Li2AgGe (Fm-3m) / PET-OMAD-S (machine-learned potential) / polycrystalline shear modulus in the Voigt-Reuss-Hill approximation: 18.48 GPa / Hill Young's modulus EH: 49.52 GPa / elastic constant C11: 53.92 GPa / elastic constant C12: 50.35 GPa / elastic constant C44: 53.32 GPa / Poisson's ratio νH in the Hill approximation: 0.340